Ca<sub>3</sub>WO<sub>6</sub>(010)/trigonal Si<sub>3</sub>N<sub>4</sub>(10-10) stack
functional: r2SCAN+rVV10 with HSE06 band edges
barrier height for holes going from Ca<sub>3</sub>WO<sub>6</sub> to Si<sub>3</sub>N<sub>4</sub>: -2.21 eV
barrier height for electrons going from Si<sub>3</sub>N<sub>4</sub> to Ca<sub>3</sub>WO<sub>6</sub>: -3.73 eV

Cu<sub>2</sub>ZnSiS<sub>4</sub>(010)/AlSb(110) stack
functional: r2SCAN+rVV10 with HSE06 band edges
barrier height for holes going from Cu<sub>2</sub>ZnSiS<sub>4</sub> to AlSb: -0.919 eV
barrier height for electrons going from AlSb to Cu<sub>2</sub>ZnSiS<sub>4</sub>: 0.227 eV

Fm-3m PbF2(110) on I-42d CuInSe2(110)
functional: r2SCAN+rVV10 with HSE06 band edges
barrier height for holes going from PbF<sub>2</sub> to CuInSe<sub>2</sub>: -2.55 eV
barrier height for electrons going from CuInSe<sub>2</sub> to PbF<sub>2</sub>: 2.14 eV

Fm-3m NaCl(110) on P21/c Sr2B2O5(001)
functional: r2SCAN+rVV10 with HSE06 band edges
barrier height for holes going from NaCl to Sr<sub>2</sub>B<sub>2</sub>O<sub>5</sub>: -1.32 eV
barrier height for electrons going from Sr<sub>2</sub>B<sub>2</sub>O<sub>5</sub> to NaCl: -0.804 eV

MoO<sub>3</sub>(100)/cubic LaAlO<sub>3</sub>(110) stack
functional: r2SCAN+rVV10 with HSE06 band edges
barrier height for holes going from MoO<sub>3</sub> to LaAlO<sub>3</sub>: -1.74 eV
barrier height for electrons going from LaAlO<sub>3</sub> to MoO<sub>3</sub>: -3.41 eV

GaSb(110)/LiC(011) stack
functional: r2SCAN+rVV10 with HSE06 band edges
barrier height for holes going from GaSb to LiC: 3.12 eV
barrier height for electrons going from LiC to GaSb: -0.909 eV

InP(110)/InGaO<sub>3</sub>(11-20) stack
functional: r2SCAN+rVV10 with HSE06 band edges
barrier height for holes going from InP to InGaO<sub>3</sub>: 2.61 eV
barrier height for electrons going from InGaO<sub>3</sub> to InP: 0.697 eV

P63/mmc K3As(0001) on I-42d CuGaSe2(103), fit 2
functional: r2SCAN+rVV10 with HSE06 band edges
barrier height for holes going from K<sub>3</sub>As to CuGaSe<sub>2</sub>: 0.688 eV
barrier height for electrons going from CuGaSe<sub>2</sub> to K<sub>3</sub>As: 0.0531 eV